Calculated properties

Crystal, Space group, System, Functional, Remark, Result
osmium diselenide (OsSe2), Pa-3, -, r2SCAN, doubtful, D(E) averaged from about 0.4 eV below to about 0.4 eV above EF 0.057 states/eV per atom
ZnGaAlO4, Imma, "Au(Zn) center, 1/4 substitution", r2SCAN, -, total magnetization of the cell 1 Bohr magnetons; largest atomic spin magnetic moment 0.407 Bohr magnetons
GeBiInTe4, R3m, -, rev-vdW-DF2, -, average volume per atom 31.4 Å³ per atom
Na4SiGeO6, Cm, "neutral V(Na) center (site 2 of 4), supercell of 24 atoms", revPBE, -, total magnetization of the cell 0.999 Bohr magnetons; largest atomic spin magnetic moment 0.208 Bohr magnetons